Computed values

| crystal | symmetry | method | remark | net magnetic moment μ [μB per atom] |
|---|---|---|---|---|
| Ba<sub>3</sub>Sr<sub>2</sub>LaTi<sub>6</sub>H<sub>6</sub>O<sub>12</sub> | P-6m2 | DFT-r2SCAN | the magnetic order is undecided | 0.00 |
| Sc<sub>2</sub>InN<sub>3</sub> | Cmc2<sub>1</sub> | DFT-r2SCAN | - | 0.00 |